Simulation summary

| Crystal | Case | Functional | Remark | Result |
|---|---|---|---|---|
| amorphous Al2O3 slab terminated by 7.2 F per nm² | RuO4 adsorbed, A = 1.11 nm² per cell | transition-state theory on r²SCAN+rVV10 | not checked against measurements; one patch of a glass that a learned potential made; the slab has a lower form | Arrhenius activation energy of molecular desorption (250 °C) 0.83 eV; log10 of the prefactor of molecular desorption in s⁻¹ (250 °C) 16.0; log10 of the rate constant of molecular desorption in s⁻¹ (150 °C) 6.1; log10 of the rate constant of molecular desorption in s⁻¹ (250 °C) 8.0; log10 of the rate constant of molecular desorption in s⁻¹ (350 °C) 9.3; log10 of the rate constant of molecular desorption in s⁻¹ (450 °C) 10.2 |
| a-SiO2 slab with 4.1 surface OH per nm² | tetrakis(dimethylamido)titanium adsorbed on a full inhibitor layer of acetic acid (bound by AcOH + OH* → C2H3O2* + H2O; 3.4 per nm²), A = 1.45 nm² per cell | transition-state theory on optB88-vdW//r²SCAN+rVV10 | not checked against measurements; one patch of a glass that a learned potential made; the slab has a lower form; with estimated vibrations | Arrhenius activation energy of molecular desorption (250 °C) 0.87 eV; log10 of the rate constant of molecular desorption in s⁻¹ (150 °C) 8.5; log10 of the rate constant of molecular desorption in s⁻¹ (250 °C) 10.5; log10 of the rate constant of molecular desorption in s⁻¹ (350 °C) 11.8 |
| amorphous Si3N4 with 4.3 NH2 and 4.3 NH per nm² | CF3C2H4SH adsorbed, 1.16 nm² cell | transition-state theory on rev-vdW-DF2//r²SCAN+rVV10 | not checked against measurements; one patch of a glass that a learned potential made; the slab has a lower form | Arrhenius activation energy of molecular desorption (250 °C) 0.62 eV; log10 of the rate constant of molecular desorption in s⁻¹ (150 °C) 10.1; log10 of the rate constant of molecular desorption in s⁻¹ (250 °C) 11.6; log10 of the rate constant of molecular desorption in s⁻¹ (350 °C) 12.5 |
| clean W(110) surface | tricarbonyl(trimethylenemethane)ruthenium adsorbed on a full inhibitor layer of butanethiol (bound by BuSH → C4H9* + S* + ½ H2; 2.7 per nm²), A = 1.48 nm² per cell | transition-state theory on r²SCAN+rVV10 | not checked against measurements; with estimated vibrations | Arrhenius activation energy of molecular desorption (250 °C) 0.48 eV; log10 of the prefactor of molecular desorption in s⁻¹ (250 °C) 17.6; log10 of the rate constant of molecular desorption in s⁻¹ (150 °C) 11.8; log10 of the rate constant of molecular desorption in s⁻¹ (250 °C) 12.9 |
| bare TiN(100) slab | butanal adsorbed, A = 1.16 nm² per cell | transition-state theory on optB88-vdW//r²SCAN+rVV10 | not checked against measurements | Arrhenius activation energy of molecular desorption (250 °C) 1.33 eV; log10 of the rate constant of molecular desorption in s⁻¹ (150 °C) 2.8; log10 of the rate constant of molecular desorption in s⁻¹ (250 °C) 5.8; log10 of the rate constant of molecular desorption in s⁻¹ (350 °C) 7.9; log10 of the rate constant of molecular desorption in s⁻¹ (450 °C) 9.3 |
| bare Ru(0001) | H2O adsorbed on a full inhibitor layer of HCOOH (bound by HCOOH → CHO2* + ½ H2; 7.6 per nm²), 1.57 nm² cell | transition-state theory on rev-vdW-DF2//r²SCAN+rVV10 | r2SCAN+rVV10 missed its lab check on layers' densities and losses | Arrhenius activation energy of molecular desorption (250 °C) 0.73 eV; log10 of the rate constant of molecular desorption in s⁻¹ (150 °C) 8.6; log10 of the rate constant of molecular desorption in s⁻¹ (250 °C) 10.3; log10 of the rate constant of molecular desorption in s⁻¹ (350 °C) 11.4; log10 of the rate constant of molecular desorption in s⁻¹ (450 °C) 12.2 |
| a-HfO2 slab with 6.7 surface OH per nm² | (cyclopentadienyl)tris(dimethylamido)hafnium adsorbed on a full inhibitor layer of ethanol (bound by EtOH + OH* → C2H5O* + H2O; 5.9 per nm²), less one molecule per cell,, A = 1.19 nm² per cell | transition-state theory on rev-vdW-DF2//r²SCAN+rVV10 | not checked against measurements; one patch of a glass that a learned potential made; with estimated vibrations | Arrhenius activation energy of molecular desorption (250 °C) 0.67 eV; log10 of the rate constant of molecular desorption in s⁻¹ (150 °C) 11.1; log10 of the rate constant of molecular desorption in s⁻¹ (250 °C) 12.6 |